First-principles data

At the r²SCAN+rVV10 level, rearranged fluorinated m-HfO₂(-111) with surface F, after 0.8 O/nm² are each replaced by 2 F (surface unit cell of 1.31 nm²) (remark: a rebuilt layer, which a real surface needn't reach) shows a mean Bader charge (added F bonded to 3 Hf) of -0.75 e and a mean F-Hf bond length (added F bonded to 3 Hf) of 2.302 Å.
According to r²SCAN+rVV10, α-cristobalite SiO₂(101) (4.9 single silanols nm⁻²) following replacement of 2.5 OH nm⁻² by Cl (surface unit cell of 1.63 nm²) has a mean Bader charge (added Cl bonded to 1 Si) of -0.78 e and a mean Cl-Si bond length (added Cl bonded to 1 Si) of 2.034 Å.
According to r²SCAN+rVV10, initially clean Cu(111) after adsorption of 6.1 I atoms per nm² (surface unit cell of 0.66 nm²) has a mean Bader charge (added I bonded to 3 Cu, in an hcp hollow) of -0.29 e and a mean I-Cu bond length (added I bonded to 3 Cu, in an hcp hollow) of 2.645 Å.
At the r²SCAN+rVV10 level, 4H-SiC(0001), with one H on each top Si atom, after adsorbing 6.1 HCl per nm² (surface unit cell of 0.98 nm²) (remark: a rebuilt layer, which a real surface needn't reach; on the hexagonally stacked one of this polytype's two terraces) shows a mean Bader charge (added Cl bonded to 1 Si) of -0.78 e and a mean Cl-Si bond length (added Cl bonded to 1 Si) of 2.058 Å.
At the r²SCAN+rVV10 level, initially clean Al(110) after adsorption of 6.7 N atoms per nm² (surface unit cell of 0.90 nm²) (remark: a rebuilt layer, which a real surface needn't reach) shows a mean Bader charge (added N bonded to 4 Al, with at least one of those over 0.6 Å above it) of -2.53 e and a mean N-Al bond length (added N bonded to 4 Al, with at least one of those over 0.6 Å above it) of 1.884 Å.
According to r²SCAN+rVV10, a rearranged form of bare C54-TiSi2(001), after adsorbing 15.3 Cl per nm² (surface unit cell of 1.57 nm²) (remark: a rebuilt layer, which a real surface needn't reach) has a mean Bader charge (added Cl bonded to 1 Si) of -0.75 e and a mean Cl-Si bond length (added Cl bonded to 1 Si) of 2.035 Å.
At the r²SCAN+rVV10 level, the surface of amorphous Al₂O₃, initially clean, with HF adsorbed at an areal density of 14.4 nm⁻² (surface unit cell of 1.11 nm²) (remark: a rebuilt layer, which a real surface needn't reach; one patch of a glass that a learned potential made; the slab may be too thin) shows a mean Bader charge (added H bonded to 1 O) of 0.64 e and a mean H-O bond length (added H bonded to 1 O) of 0.978 Å.
According to r²SCAN+rVV10, Cl-substituted monolayer MoS₂ with 8.6 S atoms per nm² replaced (surface unit cell of 1.40 nm²) (remark: a rebuilt layer, which a real surface needn't reach) has a mean Bader charge (added Cl bonded to 3 Mo) of -0.59 e and a mean Cl-Mo bond length (added Cl bonded to 3 Mo) of 2.523 Å.
At the r²SCAN+rVV10 level, Cl-passivated Si₀.₅Ge₀.₅(100)-2×1 (1 Cl/dimer atom) at an added O coverage of 13.1 atoms nm⁻² (surface unit cell of 1.23 nm²) (remark: a rebuilt layer, which a real surface needn't reach; one random arrangement of the alloy) shows a mean Bader charge (added O bonded to 2 Si, with at least one of those over 0.6 Å above it) of -1.69 e and a mean O-Si bond length (added O bonded to 2 Si, with at least one of those over 0.6 Å above it) of 1.623 Å.
According to r²SCAN+rVV10, initially bare wurtzite ZnO(10-10) with 3.0 O/nm² each replaced by 2 Br (surface unit cell of 1.34 nm²) (remark: a rebuilt layer, which a real surface needn't reach) has a mean Bader charge (added Br bonded to 2 Zn) of -0.53 e and a mean Br-Zn bond length (added Br bonded to 2 Zn) of 2.468 Å.
At the r²SCAN+rVV10 level, the reconstructed fluorinated monoclinic ZrO₂(-111) surface bearing F, after adsorption of 1.5 HF/nm² (surface unit cell of 1.33 nm²) shows a mean Bader charge (added H bonded to 1 O) of 0.65 e and a mean H-O bond length (added H bonded to 1 O) of 0.976 Å.
According to r²SCAN+rVV10, Mo(110) + 0.5 ML O (2×1, 3-fold hollow) + 7.2 F(ads) per nm² (surface unit cell of 1.12 nm²) (remark: a rebuilt layer, which a real surface needn't reach) has a mean Bader charge (added F bonded to 3 Mo) of -0.68 e and a mean F-Mo bond length (added F bonded to 3 Mo) of 2.200 Å.
At the r²SCAN+rVV10 level, (2×1) Si(100) with H on every dimer atom, one each, after 6.8 nm⁻² of the H is displaced by I (surface unit cell of 1.18 nm²) shows a mean Bader charge (added I bonded to 1 Si) of -0.52 e and a mean I-Si bond length (added I bonded to 1 Si) of 2.455 Å.
According to r²SCAN+rVV10, reconstructed hydroxylated hexagonal La₂O₃(0001) (OH-terminated) with 0.8 OH/nm² replaced by F (surface unit cell of 1.20 nm²) has a mean Bader charge (added F bonded to 3 La) of -0.83 e and a mean F-La bond length (added F bonded to 3 La) of 2.503 Å.
At the r²SCAN+rVV10 level, initially bare cubic TaN(100), after replacing 2.6 N per nm² by O (0.77 nm² cell) (remark: a rebuilt layer, which a real surface needn't reach; r2SCAN+rVV10's magnetism here may be an artefact; the starting surface has a lower form) shows a mean Bader charge (added O bonded to 1 Ta) of -0.95 e and a mean O-Ta bond length (added O bonded to 1 Ta) of 1.715 Å.
At the r²SCAN+rVV10 level, TiN(100) slab, initially bare, with Cl surface coverage of 2.8 atoms per square nanometre (surface unit cell of 0.71 nm²) shows a mean Bader charge (added Cl bonded to 1 Ti) of -0.65 e and a mean Cl-Ti bond length (added Cl bonded to 1 Ti) of 2.296 Å.
At the r²SCAN+rVV10 level, TiO₂(110) (rutile, initially clean) + 1.7 HCl(ads) per nm² (surface unit cell of 1.15 nm²) (remark: sensitive to the slab's thickness) shows a mean Bader charge (added Cl bonded to 1 Ti) of -0.58 e and a mean Cl-Ti bond length (added Cl bonded to 1 Ti) of 2.271 Å.
According to r²SCAN+rVV10, Cl-substituted hydroxylated β-Ga₂O₃(010) (11.6 OH/nm² replaced, out of 5.8 terminal and 5.8 bridging OH/nm²) (surface unit cell of 1.37 nm²) (remark: a rebuilt layer, which a real surface needn't reach) has a mean Bader charge (added Cl bonded to 2 Ga) of -0.58 e and a mean Cl-Ga bond length (added Cl bonded to 2 Ga) of 2.348 Å.
At the r²SCAN+rVV10 level, the surface obtained from the bare (111) face of bixbyite-structured In₂O₃ by exchanging 0.6 O per nm² for 2 Cl apiece (surface unit cell of 1.78 nm²) shows a mean Bader charge (added Cl bonded to 2 In) of -0.67 e and a mean Cl-In bond length (added Cl bonded to 2 In) of 2.674 Å.
According to r²SCAN+rVV10, AlN(10-10), with one NH2 on each top Al and one H on each top N, after adsorbing 1.1 HCl per nm² (surface unit cell of 0.93 nm²) has a mean Bader charge (added H bonded to 1 N) of 0.45 e and a mean H-N bond length (added H bonded to 1 N) of 1.035 Å.
According to r²SCAN+rVV10, initially clean Ir(111) after adsorption of 3.9 Cl atoms per nm² (surface unit cell of 0.76 nm²) has a mean Bader charge (added Cl bonded to 3 Ir, in an fcc hollow) of -0.38 e and a mean Cl-Ir bond length (added Cl bonded to 3 Ir, in an fcc hollow) of 2.506 Å.
At the r²SCAN+rVV10 level, formerly bare MgO(100) after exchanging 8.5 O per nm² for F at 2 F per O (surface unit cell of 1.41 nm²) (remark: a rebuilt layer, which a real surface needn't reach) shows a mean Bader charge (added F bonded to 4 Mg) of -0.93 e and a mean F-Mg bond length (added F bonded to 4 Mg) of 2.076 Å.
According to r²SCAN+rVV10, a rearranged form of bare β-Si3N4(0001), after replacing 2 N by 3 O at 4.0 places per nm² (1.50 nm² cell) (remark: a rebuilt layer, which a real surface needn't reach) has a mean Bader charge (added O bonded to 2 Si) of -1.66 e and a mean O-Si bond length (added O bonded to 2 Si) of 1.642 Å.
According to r²SCAN+rVV10, initially clean Ge(100)-p(2×2) with buckled dimers after adsorption of 4.7 HCl molecules per nm² (surface unit cell of 1.28 nm²) (remark: a rebuilt layer, which a real surface needn't reach) has a mean Bader charge (added H bonded to 1 Ge) of -0.28 e and a mean H-Ge bond length (added H bonded to 1 Ge) of 1.528 Å.
At the r²SCAN+rVV10 level, initially bare rutile SnO2(110), after adsorbing 4.7 HCl per nm² (1.29 nm² cell) (remark: sensitive to the slab's thickness) shows a mean Bader charge (added Cl bonded to 1 Sn) of -0.60 e and a mean Cl-Sn bond length (added Cl bonded to 1 Sn) of 2.397 Å.